Calculated properties

We ran B3LYP-D4/C-PCM with no outer waters on the aqueous [NbOCl(OH)₂(H₂O)₂] complex (distorted octahedral, singlet) and found that its d(Nb–Cl) is 2.481 Å, its Nb–O(oxo) bond distance is 1.726 Å, its shortest Nb–O(hydroxide) distance is 1.928 Å, its longest Nb–OH bond is 1.944 Å, its minimum Nb–O(H2O) bond distance is 2.284 Å and its maximum Nb–O distance to coordinated water is 2.429 Å.

We ran B3LYP-D4/C-PCM with no outer waters on aqueous [NbOCl(OH)4]²⁻ (distorted octahedral, singlet) and found that its d(Nb–Cl) is 2.948 Å, its Nb–O(oxo) bond distance is 1.754 Å, its shortest Nb–O(hydroxide) distance is 1.999 Å and its longest Nb–OH bond is 2.048 Å.